First-principles data

TlMn2Cl6 [P-31m]
functional: r2SCAN+U+rVV10
theoretical electronic band gap: 0.00 eV

TlGeS [R-3m]
functional: vdW-DF3-opt2
theoretical electronic band gap: 0.00 eV